| Crystal | Space group | System | Method | Remark | Result |
|---|---|---|---|---|---|
| Hf6P3Se4S2 | C2/m | - | rev-vdW-DF2 | - | average DOS within approximately ±0.4 eV of the Fermi level 0.284 states/eV per atom |
| Ge3NbO8 | Cmmm | in the unit cell of Hf3NbO8 | DFT (r2SCAN) | - | average DOS within approximately ±0.4 eV of the Fermi level 0.163 states/eV per atom |
| BaLuFe4O7 | I-4 | - | DFT (r2SCAN) | - | average DOS within approximately ±0.4 eV of the Fermi level 0.342 states/eV per atom; spin polarisation near the Fermi level -100 %; largest on-site spin moment 3.720 μB |
| Mn3Ni2IrSi6 | C2/m | - | r²SCAN+rVV10 | - | average DOS within approximately ±0.4 eV of the Fermi level 0.409 states/eV per atom |
| Ta6W5Ru | Immm | - | SOGGA11 | - | average DOS within approximately ±0.4 eV of the Fermi level 0.572 states/eV per atom |
| FeCuSn | Cmcm | - | DFT (r2SCAN) | - | average DOS within approximately ±0.4 eV of the Fermi level 0.415 states/eV per atom; largest on-site spin moment 2.796 μB |
| V4Ru8Ga3Si | Pmmm | - | AM05 | - | average DOS within approximately ±0.4 eV of the Fermi level 0.559 states/eV per atom |
| Fe7Co2Al3 | Immm | Immm ordering, 33% unlike pairs | DFT (PBEsol) | - | average DOS within approximately ±0.4 eV of the Fermi level 0.824 states/eV per atom; spin polarisation near the Fermi level -16.35 %; largest on-site spin moment 2.561 μB; energy per atom referenced to the Immm-ordered phase with 67% unlike pairs -80.07 meV per atom |
| BaCoBi2 | Cmcm | magnetic moments reversed on every other (001) plane | DFT (PBEsol) | - | average DOS within approximately ±0.4 eV of the Fermi level 0.773 states/eV per atom; largest on-site spin moment 0.000 μB; relative energy (reference: run with ferromagnetic initial moments) 6.41 meV per Co atom |
| SrCaIr3Rh | R-3m | - | DFT (r2SCAN) | - | average DOS within approximately ±0.4 eV of the Fermi level 0.899 states/eV per atom |
| MoMnAs | P4/nmm | under uniaxial strain of +1.5% in the [100] direction | DFT (r2SCAN) | - | average DOS within approximately ±0.4 eV of the Fermi level 0.563 states/eV per atom; largest on-site spin moment 3.569 μB |
| Ti2Co4CuRh | P4/mmm | at 5 GPa | DFT (r2SCAN) | doubtful | average DOS within approximately ±0.4 eV of the Fermi level 0.492 states/eV per atom; spin polarisation near the Fermi level -75.23 %; largest on-site spin moment 1.773 μB |
| Cr2NiAu | P4/mmm | +2.4% uniaxial strain along [110] | WC | - | average DOS within approximately ±0.4 eV of the Fermi level 1.069 states/eV per atom; largest on-site spin moment 2.138 μB |
| Hf3SnSe7Te | P3m1 | biaxially strained by +2.4% in the (0001) plane, cell otherwise fixed | hybrid DFT (HSE06) | doubtful: the average over energy may be far from the value at the Fermi level itself, and can even change the other way | average DOS within approximately ±0.4 eV of the Fermi level 0.061 states/eV per atom |
| La3TiAl2O9 | P-3m1 | - | DFT (r2SCAN) | - | average DOS within approximately ±0.4 eV of the Fermi level 0.266 states/eV per atom; spin polarisation near the Fermi level 81.35 %; largest on-site spin moment 0.690 μB |
| TiZr5C6 | C2/m | - | DFT (PBEsol) | - | average DOS within approximately ±0.4 eV of the Fermi level 0.163 states/eV per atom |
| Hf4Ag3AuCu16 | P-43m | at 4.5 gigapascals | DFT (r2SCAN) | - | average DOS within approximately ±0.4 eV of the Fermi level 0.413 states/eV per atom |
| Ag5Pd5Sn2 | Pmm2 | Pmm2 ordering, 58% unlike pairs | DFT (r2SCAN) | - | average DOS within approximately ±0.4 eV of the Fermi level 0.342 states/eV per atom; energy per atom referenced to the Pmmm-ordered phase with 67% unlike pairs 0.146 meV per atom |
| HfTiTa2Si8 | P2 | shear strain of +4.5% between the [001] and [010] directions | DFT (PBEsol) | - | average DOS within approximately ±0.4 eV of the Fermi level 0.272 states/eV per atom; elastic strain energy 9.145 meV per atom; stress in shear 4.416 GPa |
| MoNi9Bi2 | P4/mmm | - | DFT (PBEsol) | - | average DOS within approximately ±0.4 eV of the Fermi level 0.993 states/eV per atom |
| Ni2AgCu6Sn3 | Imm2 | - | DFT (r2SCAN) | - | average DOS within approximately ±0.4 eV of the Fermi level 0.374 states/eV per atom |
| Mg2Ni8ZnAu | P-4m2 | - | DFT (r2SCAN) | - | average DOS within approximately ±0.4 eV of the Fermi level 0.912 states/eV per atom |
| Ti4CoNi8Al3 | P4/mmm | at 8 gigapascals | r²SCAN+rVV10 | - | average DOS within approximately ±0.4 eV of the Fermi level 0.734 states/eV per atom; spin polarisation near the Fermi level -1.68 %; largest on-site spin moment 2.002 μB |
| CoPtNi2Si4 | Fmm2 | I4mm order with 100% unlike pairs | optB86b-vdW | - | average DOS within approximately ±0.4 eV of the Fermi level 0.400 states/eV per atom |
| Mo5Ge3 | I4/mcm | shear strain of +2.25% between the [100] and [001] directions | DFT (PBEsol) | - | average DOS within approximately ±0.4 eV of the Fermi level 0.673 states/eV per atom; elastic strain energy 2.167 meV per atom; stress in shear 2.109 GPa |
| Hf9Ni11 | I4/m | at 4 gigapascals | HSE12s | - | average DOS within approximately ±0.4 eV of the Fermi level 0.455 states/eV per atom |
| MnPd8 | I4/mmm | FM state | DFT (PBEsol) | - | average DOS within approximately ±0.4 eV of the Fermi level 1.308 states/eV per atom; spin polarisation near the Fermi level 14.88 %; largest on-site spin moment 3.886 μB |
| Pd5Cu3 | C2/m | - | r²SCAN+D3(BJ)-ATM | - | average DOS within approximately ±0.4 eV of the Fermi level 1.126 states/eV per atom; total-energy difference E − E_P4/mmm 76.99 meV per atom |
| As8Te3 | R-3m | - | DFT (LDA) | doubtful: the k-mesh, or the interpolation on it, may be too coarse | average DOS within approximately ±0.4 eV of the Fermi level 0.176 states/eV per atom |
| Sc6Zr3SO2 | C2/m | shear strain of +6.75% between the [001] and [010] directions | r²SCAN+SOC | - | average DOS within approximately ±0.4 eV of the Fermi level 0.858 states/eV per atom |
| Hf3Nb4N7 | C2/m | - | vdW-DF-C09 | - | average DOS within approximately ±0.4 eV of the Fermi level 0.276 states/eV per atom |
| PtTeO | P4/nmm | in the unit cell of NiTeO | OFR2 | - | average DOS within approximately ±0.4 eV of the Fermi level 0.504 states/eV per atom |